DFT results

Within DFT-r2SCAN, amorphous tin indium tungsten oxide (Sn0.51In0.3W0.19O2.04) (remark: a learned potential made the glass) is found to have a static dielectric constant ε0 of 17.4. a-SiCaON (35.1 at.% Si, 5.2 at.% Ca, 28 at.% O and 31.6 at.% N) was studied in DFT-r2SCAN (remark: a learned potential made the glass), where its static dielectric constant ε0 equals 7.61. amorphous Sn78Hf14Zn8 oxide was studied in DFT-r2SCAN (remark: a learned potential made the glass), where its static dielectric constant ε0 equals 15.0. amorphous Al54Sr46 oxynitride with 21% N was studied in DFT-r2SCAN (remark: a learned potential made the glass), where its static dielectric constant ε0 equals 11.5. a-Sn-Ga-O (cation ratio Sn:Ga = 77:23) was studied in DFT-r2SCAN (remark: a learned potential made the glass), where its static dielectric constant ε0 equals 14.2. amorphous silicon lanthanum phosphorus calcium oxide (Si0.54La0.21P0.14Ca0.11O1.855) was studied in DFT-r2SCAN (remark: a learned potential made the glass), where its static dielectric constant ε0 equals 8.36. Within DFT-r2SCAN, amorphous aluminum silicon magnesium oxide (Al0.55Si0.31Mg0.14O1.585) (remark: a learned potential made the glass) is found to have a static dielectric constant ε0 of 6.94. Within DFT-r2SCAN, a-In-Hf-O (cation ratio In:Hf = 91:9) (remark: a learned potential made the glass) is found to have a static dielectric constant ε0 of 17.6. Within DFT-r2SCAN, amorphous hafnium niobium oxide (Hf0.72Nb0.28O2.14) (remark: a learned potential made the glass) is found to have a static dielectric constant ε0 of 20.2. a-HfAlON (33.1 at.% Hf, 3.3 at.% Al, 49 at.% O and 14.6 at.% N) was studied in DFT-r2SCAN (remark: a learned potential made the glass), where its static dielectric constant ε0 equals 20.5. Within DFT-r2SCAN, amorphous Sb41Se59 (remark: a learned potential made the glass) is found to have a static dielectric constant ε0 of 28.8. Within DFT-r2SCAN, a-Te-Ga-Ge-Se (30 at.% Ga, 27 at.% Ge and 8 at.% Se, balance Te) (remark: a learned potential made the glass) is found to have a static dielectric constant ε0 of 19.4. a-Si0.378C0.622:H (18 at.% H, 2.512 g/cc) was studied in DFT-r2SCAN (remark: a learned potential made the glass), where its static dielectric constant ε0 equals 9.46. Within DFT-r2SCAN, a-Ta-Mg-Hf-O (cation ratio Ta:Mg:Hf = 82:12:6) (remark: a learned potential made the glass) is found to have a static dielectric constant ε0 of 16.4. amorphous Al70Si14Hf9Y7 oxide was studied in DFT-r2SCAN (remark: a learned potential made the glass), where its static dielectric constant ε0 equals 8.80. amorphous lanthanum tantalum hafnium aluminum oxide (La0.44Ta0.33Hf0.17Al0.06O1.915) was studied in DFT-r2SCAN (remark: a learned potential made the glass), where its static dielectric constant ε0 equals 20.5. amorphous silicon aluminum lanthanum oxide (Si0.5Al0.35La0.15O1.75) was studied in DFT-r2SCAN (remark: a learned potential made the glass), where its static dielectric constant ε0 equals 8.38. Within DFT-r2SCAN, amorphous Si73B27 oxide (remark: a learned potential made the glass) is found to have a static dielectric constant ε0 of 3.62. a-Se-Sb-As-Ge (25 at.% Sb, 18 at.% As and 12 at.% Ge, balance Se) was studied in DFT-r2SCAN (remark: a learned potential made the glass), where its static dielectric constant ε0 equals 17.2. Within DFT-r2SCAN, a-ITZO (Zn:In:Sn = 51:36:13) (remark: a learned potential made the glass) is found to have a static dielectric constant ε0 of 15.0. amorphous zirconium hafnium tantalum oxide (Zr0.46Hf0.31Ta0.23O2.115) was studied in DFT-r2SCAN (remark: a learned potential made the glass), where its static dielectric constant ε0 equals 21.1. amorphous SiSrYOx (Si:Sr:Y = 71:16:13) was studied in DFT-r2SCAN (remark: a learned potential made the glass), where its static dielectric constant ε0 equals 6.91. amorphous silicon boron oxide (Si0.67B0.33O1.835) was studied in DFT-r2SCAN (remark: a learned potential made the glass), where its static dielectric constant ε0 equals 3.59. Within DFT-r2SCAN, amorphous Ge29Sb19Te52 (remark: a learned potential made the glass) is found to have a static dielectric constant ε0 of 36.2. amorphous Hf60Ti21Si10Ta9 oxide was studied in DFT-r2SCAN (remark: a learned potential made the glass), where its static dielectric constant ε0 equals 19.3. amorphous As32Ge25Se43 was studied in DFT-r2SCAN (remark: a learned potential made the glass), where its static dielectric constant ε0 equals 11.8. amorphous zirconium hafnium titanium tantalum oxide (Zr0.42Hf0.25Ti0.25Ta0.08O2.04) was studied in DFT-r2SCAN (remark: a learned potential made the glass), where its static dielectric constant ε0 equals 21.0. a-S-Ge-Te (21 at.% Ge and 17 at.% Te, balance S) was studied in DFT-r2SCAN (remark: a learned potential made the glass), where its static dielectric constant ε0 equals 8.15. Within DFT-r2SCAN, a-LaHfON (33.9 at.% La, 6 at.% Hf, 54.7 at.% O and 5.4 at.% N) (remark: a learned potential made the glass) is found to have a static dielectric constant ε0 of 26.5. a-HfLaON (29.2 at.% Hf, 6.4 at.% La, 57.3 at.% O and 7.1 at.% N) was studied in DFT-r2SCAN (remark: a learned potential made the glass), where its static dielectric constant ε0 equals 22.6. amorphous Si50Ge17Se33 was studied in DFT-r2SCAN (remark: a learned potential made the glass), where its static dielectric constant ε0 equals 12.2. amorphous silicon lithium oxide (Si0.67Li0.33O1.505) was studied in DFT-r2SCAN (remark: a learned potential made the glass), where its static dielectric constant ε0 equals 5.30.